aqueous [Sc(SO4)(OH)(H2O)5], pentagonal bipyramidal, singlet, ligand bound by 1 sulfuryl O; ligand, in any protonation state: sulfate by B3LYP-D4/C-PCM with 12 explicit outer waters → mean r(Sc–O) to the ligand's sulfuryl O 2.097 Å, average Sc–O distance to the hydroxo ligands 2.031 Å, average Sc–O distance to the coordinated water molecules 2.254 Å, total number of HBs donated to the outer solvating waters 7, number of HOH···solute hydrogen bonds from the outer waters 7